Simulation summary

compound; symmetry; system; method; remark; result
ordered Hf0.5Zr0.5C; R-3m; -; r2SCAN; -; volume 13 Å³/atom
MoS2Se2Ta; P3m1; P replacing Se (PSe) (next to 3 Mo), 1-in-8 replacement; optB88-vdW; doubtful: it includes the strain energy of another functional's geometry; substitution energy 1.2 eV
AsPS3; P2_1/c; ultrathin sheet, number of layers: 4; HSE06@PBE; -; calculated smallest direct gap 2.911 eV
KMn2As2; I4/mmm; -; r2SCAN; -; largest spin moment on one atom 3.517 μB
Li2HCl; R-3m; (10-10) surface, 3.8 Å film; HSE06@PBE; -; calculated band gap 4.3 eV
calcium diantimonide (CaSb2); -; thin (010)-oriented layer, about 9 Å thick, with europium in place of the outermost calcium; r2SCAN; -; "density of states within about 0.2 eV of the Fermi level 0.565 states/eV per atom; spin polarisation near the Fermi level 23.00 %; largest spin moment on one atom 6.824 μB"
M'-yttrium tantalate(010) surface; P2/c; film thickness 11.1 Å; r2SCAN+D3(BJ); -; electron affinity 3.2 eV
rock salt scandium mononitride(001) surface; Fm-3m; film thickness 4.5 Å; HSE06; -; electron affinity 2.4 eV
ordered In1.5Al0.5O3; R3; neutral vacancy on the Al sublattice (VAl), calculated in a cell of 40 atoms; RPBE+D3; -; "net spin moment of the cell 3 μB; largest spin moment on one atom 0.292 μB"
Br8CoZn3; -; ultrathin sheet; LDA; -; largest spin moment on one atom 2.361 μB
HfMoN2; P-6m2; neutral vacancy on the Mo sublattice (VMo), 32-atom supercell, elemental reference states; PET-OMAD-S (machine-learned potential); -; formation energy 0.0 eV
AlAs2In2Sb; P3m1; Mg replacing Al (MgAl), 1-in-4 replacement; PBEsol; -; calculated gap between filled and empty levels 0.000 eV